DFT results

1. substrate-free HfO$_2$ film 6 cation layers thick, cut parallel to the (101) plane of the tetragonal P42/nmc crystal, indexed on a 3.6 × 3.6 × 5.2 Å cell, 1×2 cell, bare, doped with 1 Si for Hf per 89 Å² cell, dopants in the outermost cation layer: r2SCAN on r2SCAN+rVV10 geometries (remark: the same calculation in r2SCAN+rVV10 missed its lab check; the doped film is only metastable) segregation energy from the film's middle (negative if favorable) -0.403 eV per Si
2. free-standing (100) slab of polar orthorhombic (Pca21) Hf$_{0.5}$Zr$_{0.5}$O$_2$ with 6 cation layers, polar axis c, Hf and Zr in alternate planes, 1×2 cell, bare, doped with 1 Si for Hf per 51 Å² cell, dopants in the second cation layer at the face with the lower vacuum level before doping: one-shot HSE06 on r2SCAN+rVV10 orbitals and geometries (remark: the same calculation in r2SCAN+rVV10 missed its lab check; the doped film is only metastable; includes the doped film's leaving its phase with the dopants in the middle) segregation energy from the film's middle (negative if favorable) 0.262 eV per Si
3. free-standing (100) slab of polar orthorhombic (Pca21) ZrO$_2$ with 6 cation layers, polar axis c, 1×2 cell, bare, doped with 1 Si for Zr per 51 Å² cell, dopants in the outermost cation layer: PBEsol on r2SCAN+rVV10 geometries (remark: the same calculation in r2SCAN+rVV10 missed its lab check; includes the doped film's leaving its phase with the dopants in the middle) segregation energy from the film's middle (negative if favorable) -0.462 eV per Si